crystal & space group & case & method & remark & result \\
\hline
LaSbTe & P4/nmm, no. 129 & - & LDA & doubtful & density of states within about 0.4 eV of the Fermi level 0.219 states/eV per atom \\
WNbS$_4$ & Cm, no. 8 & sheet, layer number N = 1 & LDA & doubtful: it includes the strain energy of another functional's geometry & formation energy -1.08 eV per atom \\